First-principles data

1. titanium-doped HfO₂ in the polar Pca2_1 phase, Ti on 18.8% of cation sites, cell relaxed to zero stress, single Hf₂₆Ti₆O₆₄ SQS, lowest-energy polarization inversion path found with no imposed uniformity, 32 f.u.: r²SCAN (remark: not checked against measurements; the saddle is unconfirmed) energy barrier for polarization reversal 8.3 meV per formula unit
2. O-deficient orthorhombic Pca2_1 Hf₀.₅Zr₀.₅O₂ with uncompensated vacancies on 1.56% of the O sites, 0 GPa, one Hf₁₆Zr₁₆O₆₃ quasirandom supercell, spatially uniform +P to −P switching, tetragonal pathway: r²SCAN (remark: not checked against measurements) energy barrier for polarization reversal 59.9 meV per formula unit, energy of the switched state relative to the initial state, with the dopant sites unchanged -0.3 meV per formula unit, Ps along c (ΔP/2) 52.7 μC/cm2
3. tin-doped ZrO₂ in the polar Pca2_1 phase, Sn on 18.8% of cation sites, cell relaxed to zero stress, single Zr₂₆Sn₆O₆₄ SQS, lowest-energy polarization inversion path found with no imposed uniformity, 32 f.u.: r²SCAN+rVV10 (remark: not checked against measurements) energy barrier for polarization reversal 26.8 meV per formula unit
4. wurtzite AlN with B on 8.33% of the cation sites, with the dopants confined to every second basal plane, stress-free, Al44B4N48 cell, lowest unconstrained path found for polarization reversal in 48 formula units: PBEsol (remark: not checked against measurements) energy barrier for polarization reversal 84.0 meV per formula unit
5. polar orthorhombic (Pca21) Hf0.5Zr0.5O2 with Ca on 3.12% of the cation sites and compensating vacancies on 1.56% of the O sites, stress-free, one quasi-random Zr16Hf15CaO63 cell, uniform polarization reversal through the tetragonal structure: HSE06 on r²SCAN+rVV10 geometries (remark: not checked against measurements) energy barrier for polarization reversal 46.1 meV per formula unit
6. HfO₂ in the polar orthorhombic Pca2_1 structure with Si replacing 6.25% of the cations, the dopants filling adjacent (001) cation planes of the polar phase in turn, uniform P → −P switching, O through the cation planes via Pbcm, unstressed Hf₃₀Si₂O₆₄ cell: r²SCAN+rVV10 (remark: not checked against measurements) energy barrier for polarization reversal 203.7 meV per formula unit, energy of the switched state relative to the initial state, with the dopant sites unchanged 0.0 meV per formula unit, Ps along c (ΔP/2) 76.2 μC/cm2
7. Zr-doped wurtzite AlN with Zr on 6.25% of cation sites and charge-compensating vacancies on 2.08% of cation sites, zero stress, single Al₄₄Zr₃N₄₈ SQS, homogeneous polarization switching via the nonpolar h-BN-like phase: PBEsol (remark: not checked against measurements) energy barrier for polarization reversal 131.4 meV per formula unit, energy of the switched state relative to the initial state, with the dopant sites unchanged 0.2 meV per formula unit, Ps along c (ΔP/2) 124.2 μC/cm2
8. polar orthorhombic (Pca21) ZrO₂ with Fe on 18.8% of the cation sites and compensating vacancies on 4.69% of the O sites, zero pressure, single Zr₂₆Fe₆O₆₁ SQS realization, uniform (no nucleation or domain walls) switching via Pbcm with through-plane O displacement past the cations: r²SCAN+rVV10 (remark: not checked against measurements) energy barrier for polarization reversal 114.9 meV per formula unit, energy of the switched state relative to the initial state, with the dopant sites unchanged 25.3 meV per formula unit, Ps along c (ΔP/2) 73.2 μC/cm2
9. polar orthorhombic Hf₀.₅Zr₀.₅O₂ (space group Pca2₁), film orientation (001), biaxial strain -1%, one Hf₁₆Zr₁₆O₆₄ SQS, switching path: uniform, via Pbcm, oxygen through the cation planes: r²SCAN (remark: not checked against measurements) energy barrier for polarization reversal 159.8 meV per formula unit, Ps along c (ΔP/2) 67.5 μC/cm2
10. Y,Ta-codoped polar orthorhombic ZrO₂ (Pca2₁) with 6.25% Y and 6.25% Ta on the cation sites, cell relaxed to zero stress, single Zr₂₈Y₂Ta₂O₆₄ SQS, lowest-energy polarization inversion path found with no imposed uniformity, 32 f.u.: PBEsol (remark: not checked against measurements) energy barrier for polarization reversal 31.7 meV per formula unit
11. Pca2_1 HfO₂:Sc with 6.25% Sc on the cation sublattice and 1.56% compensating plus 3.12% uncompensated V_O on the O sublattice, zero pressure, single Hf₃₀Sc₂O₆₁ SQS realization, uniform (no nucleation or domain walls) switching via Pbcm with through-plane O displacement past the cations: r²SCAN+rVV10 (remark: not checked against measurements) energy barrier for polarization reversal 163.8 meV per formula unit, energy of the switched state relative to the initial state, with the dopant sites unchanged 16.3 meV per formula unit, Ps along c (ΔP/2) 67.3 μC/cm2
12. polar orthorhombic (Pca21) HfO₂ with Sm on 12.5% of the cation sites and compensating vacancies on 3.12% of the O sites, mechanically free, single SQS configuration Hf₂₈Sm₄O₆₂, uniform polarization flip, spacer layers turn polar and polar layers turn into spacers: LDA (remark: not checked against measurements; includes an atom's hop to another site) energy barrier for polarization reversal 50.7 meV per formula unit, energy of the switched state relative to the initial state, with the dopant sites unchanged 42.0 meV per formula unit, Ps along c (ΔP/2) 44.3 μC/cm2